Calculated properties

Hf₃Ti₂TaN₆ (hafnium titanium tantalum nitride) in R3m, rhombohedral by isotropic Eliashberg theory in r2SCAN → superconducting Tc within the isotropic approximation to Eliashberg theory 8.0 K
Li₂CuSb (lithium copper antimonide) in P4/nmm, tetragonal by r²SCAN → density 5.13 g cm⁻³, decomposition energy ΔEd (compound minus competing phases) 74 meV per atom, cohesive energy Ec 2.83 eV atom⁻¹
Ti2CH2 in P3m1 by optB86b-vdW → atomic volume 8.1 A^3/atom
Nd₃Ni₂TaO₉ (neodymium nickel tantalum oxide) in P2₁/c, monoclinic by r²SCAN (remark: 4f moments left out) → net magnetic moment μ 0.00 μB/atom
Li2Ti3Pd2AuInAl2 in P3m1 by B3LYP → calculated band gap 1.32 eV
AuSbS2 in P21/c by r²SCAN → calculated band gap 1.76 eV
Zn₃In₈Sn₃N₁₄ (zinc indium tin nitride) in P2₁, monoclinic by r2SCAN+rVV10 → formation energy -0.14 eV atom⁻¹
V₂SiO₄ in Fd-3m, cubic, temperature: 300, mass of: Si, mass: 72.6 by Boltzmann equation in r2SCAN+U, with Si's mass set to 72.6 (remark: without scattering by spins) → average lattice thermal conductivity at room temperature (BTE, r2SCAN+U) with the atomic mass of one element changed 35.58 W m-1 K-1, phonon thermal conductivity κph in the best heat-conducting direction at room temperature with the mass of one atomic species altered (Boltzmann transport, r2SCAN with a Hubbard U correction) 35.58 W m-1 K-1, lowest directional κL at room temperature (r2SCAN+U, phonon BTE, one element's mass altered) 35.58 W m-1 K-1, lattice thermal conductivity anisotropy ratio κ_max/κ_min at room temperature (BTE, r2SCAN+U, one element's mass changed) 1.00, mean lattice thermal conductivity κl at room temperature with all elements monoisotopic and one assigned a different mass (Boltzmann transport, r2SCAN with a Hubbard U) 35.81 W m-1 K-1, κL along a at room temperature (r2SCAN+U BTE, one element's mass changed) 35.58 W m-1 K-1
Ti₄Ta₂C₅ (titanium tantalum carbide) in C2/m, monoclinic, (131) surface plane by r²SCAN → E_surf 2.12 J/m2
Zn2AlAsSe2 in Cmc21 by an optimally tuned hybrid (PBE-based) → optimally tuned short-range exact-exchange fraction 33.6 %, second central moment of the Wannier function used in the tuning procedure 3.06 Å²
BaMo₄O₈ (barium molybdenum oxide) in P-1, triclinic by r²SCAN → calculated band gap 0.31 eV
Ag₂O₃ (silver oxide) in Fdd2, orthorhombic by HSE → calculated minimum direct band gap 1.96 eV
BiMg₂InTe₂ (bismuth magnesium indium telluride) in P3m1, trigonal by r2SCAN+rVV10 → density 4.96 g cm⁻³, cohesive energy Ec 2.96 eV atom⁻¹
CsKSb in R-3m by r2SCAN+rVV10 → modulus of elasticity in shear 7 GPa, tensile modulus 18 GPa
Zn2GeTe4 in I-4 by r2SCAN+rVV10 → formation energy -0.31 eV atom⁻¹
NaAlO₂ (sodium aluminum oxide) in P6₃/mmc, hexagonal by TASK → calculated band gap 7.74 eV
CuGa3P2Se2 in P-4m2 by r²SCAN → bulk modulus 78 GPa
CdGa2SiAs4 in I-42m by HSE → calculated band gap 1.25 eV
BiSb₃Te₆ in R-3m, rhombohedral by optB86b-vdW → net magnetic moment μ 0.00 μB/atom
K₄Ba₃Bi₇O₂₁ (potassium barium bismuth oxide) in R-3m, rhombohedral by r2SCAN+rVV10 → lowest of the three principal plasma energies 3.55 eV, median-to-maximum ratio of the plasma frequencies along the three principal axes 1, planar-surface αs 58 %, T_vis (daylight, 200 nm thick film) 10 %, localised surface plasmon Q factor (−ε1/ε2) for 555 nm light 0.00, reflectance R at λ = 555 nm 10 %
GaAlGe2Si4Te2 in R3m by r2SCAN+rVV10 → formation energy -0.15 eV atom⁻¹
KYHf3CN4 in R3m by r²SCAN → atomic volume 13.8 A^3/atom
Al₂S₃ (aluminum sulfide) in Pnma, orthorhombic by r²SCAN → calculated minimum direct band gap 3.66 eV; vs expt.: Al2S3 (P61): band gap 4.1 eV
intermetallic HfAu₄ in I4/m, tetragonal by GGA-PBEsol → modulus of elasticity in shear 46 GPa, tensile modulus 128 GPa
NiPt3S4 in P42/m by r²SCAN → net magnetic moment μ 0.00 μB/atom
BiCuO₂ (bismuth copper oxide) in P2₁/m, monoclinic by r²SCAN → electronic contribution to the dielectric constant from r2SCAN 6.43
CuAuSe₃S in P2₁/m, monoclinic by HSE → calculated minimum direct band gap 1.13 eV, calculated Eg^SOC 0.56 eV
intermetallic Y₂MgAu₆ in I4/mmm, tetragonal, (116) surface plane by r²SCAN → vacuum work function 3.55 eV
CuTi2O5 in C2/c by r2SCAN+U → bulk modulus 174 GPa
Ti5V2MnFe16Si8 in I4/mmm by r²SCAN → net magnetic moment μ 0.16 μB/atom
CaCr₂O₄ (calcium chromium oxide) in Fd-3m, cubic, temperature: 600 by r2SCAN+U → 4-phonon to total scattering rate ratio τ_4ph⁻¹/τ_tot⁻¹ for heat-carrying modes (phonon BTE, r2SCAN+U, 600 K) 5.7 %, Λ50 (r2SCAN+U phonon BTE, 600 K) 20.2 nm
LiMgNbO4 in Imma by r2SCANh → formation energy -2.80 eV atom⁻¹